Simulation summary

formula  space group  method  lowest q = 0 optical phonon frequency ν_opt (minus sign if imaginary) [cm-1]
tetragonal Fe-Co compound FeCo8  I4/mmm  EAM (force field)  160.7